Simulation summary

At the optB86b-vdW level, a 5-layer WS2 slab with the stacking sequence AbA-BaB-AbA-BaB-AbA (sites lettered from the bottom, anions in capitals) (remark: not checked against measurements) shows a valence band edge Ev relative to the vacuum above the top surface of -5.345 eV and a CBM energy referenced to the top-surface vacuum level of -4.252 eV. At the r²SCAN ΔSCF on r²SCAN+rVV10 geometries level, a C atom (bonded to 2 H and 2 C) of intact adsorbed EtCOOH on bare CoSi2(111) slab whose topmost trilayer is Si–Co–Si (coverage 0.91 per nm²) (remark: its lab check passed, but had no case like this; at best metastable, as a reacted form is lower; the hole is probably overscreened in this small cell; a charge-transfer final state, so the main line may lie higher) shows a binding energy of the C 1s photoemission line (zero at the Fermi level, calibrated using one measured line) of 286.13 eV. According to r²SCAN+rVV10, a rutile TiO2 supercell (16 formula units) with 1 Hf substituting for Ti (stress-free, space group Fmmm) (remark: not checked against measurements) has a normalized projection of the VBM onto O atoms of 0.97 and a Ti weight at the conduction band minimum (CBM) of 0.96. According to DFT-r2SCAN, the intrinsic stacking fault on (111) in a random fcc Cu0.917Ge0.083 alloy (without segregation) (remark: this method missed its lab check) has an excess energy of the fault per unit area of -7.5 mJ/m².